{"formula": "cubic perovskite barium metastannate", "case": "Gd substituting for Ba, 25% Gd substitution", "xc": "TASK", "remark": "doubtful", "cell spin magnetic moment [μ_B]": 7.155, "highest spin moment of any atom [μ_B]": 6.766}
{"formula": "MgZn3Se4", "sg": "I-42m", "case": "Ag substituting for Zn (site 1 of 2), 1 of 12 replaced", "xc": "hybrid DFT (HSE06)", "remark": "doubtful: the k-mesh, or the interpolation on it, may be too coarse", "cell spin magnetic moment [μ_B]": 1, "highest spin moment of any atom [μ_B]": 0.133}
{"formula": "YAgW2O8", "sg": "C2/m", "case": "neutral vacancy on the W sublattice (6-fold site), 24-atom supercell", "xc": "r2SCAN+rVV10", "cell spin magnetic moment [μ_B]": 2, "highest spin moment of any atom [μ_B]": 0.623}
{"formula": "CaAg2O4", "sg": "I41/a", "case": "Pd substituting for Ag, 1 in 8", "xc": "DFT (r2SCAN)", "cell spin magnetic moment [μ_B]": 1, "highest spin moment of any atom [μ_B]": 0.450}
{"formula": "CaZrFe4Si4", "sg": "P4/mmm", "case": "neutral Zr-on-Fe antisite defect, 40-atom supercell", "xc": "DFT (PBEsol)", "remark": "doubtful", "cell spin magnetic moment [μ_B]": 0.075}
{"formula": "WMoS2Te2", "sg": "R3m", "case": "Bi substituting for Mo, 1 of 4 replaced", "xc": "rVV10", "remark": "doubtful: the moment doesn't fit the electron count, so bands are partly filled on this k-mesh", "cell spin magnetic moment [μ_B]": 0.556, "highest spin moment of any atom [μ_B]": 0.083}
{"formula": "MnPt5P", "sg": "P4/mmm", "case": "Ag substituting for Pt (11-fold site), 1 in 20", "xc": "hybrid DFT (HSE06)", "remark": "doubtful", "cell spin magnetic moment [μ_B]": 19.54}
{"formula": "CaPd3Ti4O12", "sg": "Im-3", "case": "V substituting for Ti, 1 in 8", "xc": "PBEsol+U", "cell spin magnetic moment [μ_B]": 1.015, "highest spin moment of any atom [μ_B]": 1.164}
{"formula": "4H-ZnS", "sg": "P63mc", "case": "Hf substituting for Zn (site 2 of 2), 1 in 16", "xc": "DFT-LDA", "cell spin magnetic moment [μ_B]": 0.006, "highest spin moment of any atom [μ_B]": 0.003}
{"formula": "Cs2ScAgF6", "sg": "Fm-3m", "case": "neutral Ag self-interstitial, 40-atom supercell", "xc": "MS0", "cell spin magnetic moment [μ_B]": 1, "highest spin moment of any atom [μ_B]": 0.224}
{"formula": "Sr3Cd2P4", "sg": "C2/m", "case": "Ge substituting for P (8-fold site), 1 in 16", "xc": "MS0", "remark": "doubtful: the moment doesn't fit the electron count, so bands are partly filled on this k-mesh", "cell spin magnetic moment [μ_B]": 0.559, "highest spin moment of any atom [μ_B]": 0.134}
{"formula": "MgMnCr4Se8", "sg": "I-4m2", "case": "Cd substituting for Cr, 1 in 8", "xc": "r2SCAN+rVV10", "cell spin magnetic moment [μ_B]": 30, "highest spin moment of any atom [μ_B]": 4.307}
{"formula": "W2CrS4Se2", "sg": "P3m1", "case": "neutral Se-on-W antisite defect (site 2 of 2), 36-atom supercell", "xc": "DFT (r2SCAN)", "remark": "doubtful: the cells may be in different spin or electronic states, so their differences needn't come from the stated change", "cell spin magnetic moment [μ_B]": 8, "highest spin moment of any atom [μ_B]": 2.369}
{"formula": "Ca4IrO6", "sg": "R-3c", "case": "S substituting for O, 1 of 24 replaced", "xc": "DFT (PBEsol)", "cell spin magnetic moment [μ_B]": 4, "highest spin moment of any atom [μ_B]": 0.521}
{"formula": "Pt2AgS3", "sg": "P-3m1", "case": "neutral Pt-on-Ag antisite defect, 36-atom supercell", "xc": "rev-vdW-DF2", "remark": "doubtful: the moment doesn't fit the electron count, so bands are partly filled on this k-mesh", "cell spin magnetic moment [μ_B]": 0.751, "highest spin moment of any atom [μ_B]": 0.198}
{"formula": "Ca3WO6 (tricalcium tungstate)", "sg": "R-3", "case": "Br substituting for O (site 2 of 2), 1 of 24 replaced", "xc": "DFT (r2SCAN)", "cell spin magnetic moment [μ_B]": 1, "highest spin moment of any atom [μ_B]": 0.421}
{"formula": "ScIn2AlN4", "sg": "P2/m", "case": "neutral vacancy on the In sublattice (site 1 of 2), 32-atom supercell", "xc": "DFT-LDA", "remark": "doubtful: the moment doesn't fit the electron count, so bands are partly filled on this k-mesh", "cell spin magnetic moment [μ_B]": 0.722, "highest spin moment of any atom [μ_B]": 0.131}
{"formula": "orthorhombic copper metagermanate", "case": "Pb substituting for Ge, 1 of 8 replaced", "xc": "DFT-LDA", "remark": "not the ground state", "cell spin magnetic moment [μ_B]": 0.000, "highest spin moment of any atom [μ_B]": 0.000}
{"formula": "AgAlO2 (silver aluminium oxide)", "sg": "P63/mmc", "case": "Cr substituting for Ag, 1 of 8 replaced", "xc": "r2SCAN+rVV10", "cell spin magnetic moment [μ_B]": 5, "highest spin moment of any atom [μ_B]": 3.460}
{"formula": "Rb2MnSe2", "sg": "Ibam", "case": "Na substituting for Rb, 1 in 12", "xc": "BEEF-vdW", "remark": "not the ground state", "cell spin magnetic moment [μ_B]": 30, "highest spin moment of any atom [μ_B]": 4.285}
{"formula": "Cu4CrSe4", "sg": "I-42m", "case": "In substituting for Cr, 1 of 4 replaced", "xc": "HSE12", "cell spin magnetic moment [μ_B]": 5.036, "highest spin moment of any atom [μ_B]": 3.181}
{"formula": "Mg2CdHgTe4", "sg": "I-4", "case": "Bi substituting for Te, 1 of 16 replaced", "xc": "DFT (r2SCAN)", "remark": "doubtful", "cell spin magnetic moment [μ_B]": 1.003, "highest spin moment of any atom [μ_B]": 0.280}
{"formula": "Ba2CuBiO6", "sg": "I4/mmm", "case": "neutral Bi vacancy, 40-atom cell", "xc": "rMS-RPBEl", "remark": "doubtful: the moment doesn't fit the electron count, so bands are partly filled on this k-mesh", "cell spin magnetic moment [μ_B]": 2.669, "highest spin moment of any atom [μ_B]": 0.347}
{"formula": "SrAgCrSe3", "sg": "P21/m", "case": "Pt substituting for Ag, 1 of 4 replaced", "xc": "r2SCAN+rVV10", "cell spin magnetic moment [μ_B]": 11, "highest spin moment of any atom [μ_B]": 3.083}
{"formula": "Ga2SeS", "case": "Sb substituting for Se in a sheet, 1 of 8 replaced", "xc": "DFT-LDA", "cell spin magnetic moment [μ_B]": 0.997, "highest spin moment of any atom [μ_B]": 0.171}
{"formula": "Na3Sr2CaSb2Bi", "sg": "Amm2", "case": "neutral vacancy on the Bi sublattice, 36-atom supercell", "xc": "B3LYP", "cell spin magnetic moment [μ_B]": 1, "highest spin moment of any atom [μ_B]": 0.077}
{"formula": "Na4AgCl5", "sg": "C2/m", "case": "Te substituting for Cl (site 2 of 3), 1 in 15", "xc": "LAK", "cell spin magnetic moment [μ_B]": 1, "highest spin moment of any atom [μ_B]": 0.449}
{"formula": "CdGa2Se2Te2", "sg": "P1", "case": "Pb substituting for Ga (site 1 of 2), 10% Pb substitution", "xc": "DFT (PBEsol)", "cell spin magnetic moment [μ_B]": 0.992, "highest spin moment of any atom [μ_B]": 0.124}
{"formula": "y-YPS", "case": "Nb substituting for Si (site 2 of 2), 1 of 8 replaced", "xc": "DFT (r2SCAN)", "cell spin magnetic moment [μ_B]": 1, "highest spin moment of any atom [μ_B]": 0.347}
{"formula": "MnB2TiO6", "sg": "R-3", "case": "neutral H interstitial, 40-atom supercell", "xc": "DFT (r2SCAN)", "cell spin magnetic moment [μ_B]": 21, "highest spin moment of any atom [μ_B]": 4.396}
{"formula": "Rb2AgAuH6", "sg": "I4/mmm", "case": "neutral vacancy on the Ag sublattice, 40-atom supercell", "xc": "r2SCAN+D3(BJ)", "cell spin magnetic moment [μ_B]": 1, "highest spin moment of any atom [μ_B]": 0.138}
{"formula": "Ga6P2As3Sb", "sg": "Pmm2", "case": "neutral vacancy on the P sublattice, 24-atom supercell", "xc": "DFT-LDA", "remark": "doubtful", "cell spin magnetic moment [μ_B]": 0.182, "highest spin moment of any atom [μ_B]": 0.037}